- Pt4Si3Sr2 (space group I-4m2, #119): DFT (PBEsol) (remark: doubtful: the k-mesh, or the interpolation on it, may be too coarse) reflectance (589 nm) 52.11 %, real part of the complex refractive index at 589 nm 2.758, k (589 nm) 2.986
- Fe15Pt (space group Pm-3m, #221), +0.5% strain applied along the [001] axis: MEAM (force field) V/N 12 Å³/atom
- Mo3Ru2V4 (space group P-3m1, #164): DFT (r2SCAN) V/N 14 Å³/atom
- Cs3NbO2S2 (space group Imm2, #44), in the unit cell of Cs3VO2S2: DFT (r2SCAN) directionally averaged hole effective mass (harmonic mean) 1.935 mₑ
- Fe5Ge2 (space group Ibam, #72), +2% isotropic strain within the (001) plane: hybrid DFT (HSE06) magnetization M 2.0 μ_B/atom
- W2V2S5Te3 (space group P3m1): rev-vdW-DF2 near-Fermi-level density of states (DOS, window half-width ≈ 0.4 eV) 0.360 states/eV per atom, spin polarisation of the electronic states near the Fermi level -21.85 %, largest on-site spin moment 0.674 μ_B
- tantalum(IV) fluoride (space group I4/mmm, #139): rVV10 near-Fermi-level density of states (DOS, window half-width ≈ 0.2 eV) 0.594 states/eV per atom, shear modulus (VRH average) 36.45 GPa, VRH Young's modulus 89.28 GPa, stiffness matrix element C11 305.9 GPa, stiffness matrix element C12 8.62 GPa, stiffness matrix element C13 -2.46 GPa
- Pt7Co (space group I4/mmm), on the lattice of Rh7Co: DFT-LDA near-Fermi-level density of states (DOS, window half-width ≈ 0.4 eV) 1.332 states/eV per atom, largest on-site spin moment 1.704 μ_B
- moissanite-6H (carborundum): DFT-LDA calculated bandgap 2.0 eV; vs experiment: band gap 3.0 eV (6H, indirect)
- C14H12O8S4 (space group P-1), +2% biaxial strain in the (001) plane: rVV10 (remark: doubtful) CBM effective mass 3.18 mₑ
- MnRh2Se4 (space group C2/m, #12): DFT (r2SCAN) magnetization M 0.7 μ_B/atom
- Mn2CoNi3 (space group Cmmm): PBEsol+SOC magnetization M 1.4 μ_B/atom